Simulation summary

At the r2SCAN level, a Ga3Ti2Hf2Lu2N3(010) slab [Cmc2_1, No. 36] shows a vacuum work function of 3.8 eV.
At the r2SCAN level, Os3TaZrSc [P4mm, No. 99] shows an average volume per atom of 17 A^3/atom.
According to r²SCAN+rVV10, VN(100) grown on YPtSb(100) has a closest atomic contact across the interface of 2.03 angstrom and an interface dipole potential of -0.308 eV.
At the a dielectric-dependent hybrid+SOC level, a β-In0.25Ga1.75O3/β-Ga2O3 heterostructure grown on β-Ga2O3(−201) (remark: this method failed a lab check: barrier for holes) shows a VBO (first layer − the second layer) of 0.145 eV.
According to dielectric-dependent PBE0, amorphous Si0.9Al0.1O1.95 on GaN (remark: a learned potential made the glass) has a calculated electronic band gap of the insulating layer of 9.32 eV.
At the r²SCAN+rVV10 level, a film of Au(111) on YF3(010) (β-YF3 structure) (remark: this method failed a lab check: a work of adhesion's change between two substrates) shows a W_sep of 0.380 J/m², a Wad (capped at 2γ_metal) of 0.377 J/m² and a contact angle (CA) of 134 deg.
According to r²SCAN+rVV10 with HSE06 band edges, the ScB2(0001)/AlN(0001)B contact, lattice match 2 (remark: this method failed a lab check: a barrier's change between two metals on one substrate) has an n-type barrier height of 1.25 eV and a p-type barrier height of 4.40 eV.
At the r²SCAN+rVV10 level, Ir(100) grown on monoclinic Ga2O3(100) shows a closest atomic contact across the interface of 2.29 angstrom and an interface dipole potential of 1.00 eV.
At the r²SCAN+rVV10 with HSE06 band edges level, the PrSF(001)/LaSF(001) interface (remark: 4f levels left out) shows a VBO (film − the substrate) of 0.257 eV and a CBO (film − the substrate) of -0.0189 eV.
According to r2SCAN, ZnHf5B8 [P-6m2, No. 187] has a magnetic moment of 0.0 μ_B/atom.
At the r²SCAN+rVV10 level, WC(10-10) grown on SnSe(100) [Pnma] (remark: this method failed a lab check: work of separation) shows a W_sep of 0.771 J/m².
According to a dielectric-dependent hybrid+SOC, an YInO3/KTa0.5Nb0.5O3 heterostructure grown on YInO3(001) (remark: this method failed a lab check: barrier for electrons) has a CBO (second layer − the first layer) of -1.57 eV.
At the r²SCAN+rVV10 with HSE06 band edges level, P-3m1 La2O2S(0001) on P-3m1 CaMg2N2(0001) shows a VBO (film − the substrate) of -2.08 eV and a CBO (film − the substrate) of -1.30 eV.
According to r²SCAN+rVV10, TaSi2(0001) grown on hexagonal BN(0001) has a closest atomic contact across the interface of 2.86 angstrom and an interface dipole potential of 0.738 eV.
According to r²SCAN+rVV10 with HSE06 band edges, monolayer SiH stacked on monolayer Sb2Te2Se (remark: this method failed a lab check: barrier for holes) has a VBO (bottom layer − the top layer) of 0.370 eV.
According to r²SCAN+rVV10, SrNbO3(010) grown on Ni3Sn4(001) has a W_sep of 1.72 J/m², a closest atomic contact across the interface of 1.95 angstrom and a contact potential difference Φ(film) − Φ(substrate) of -2.35 eV.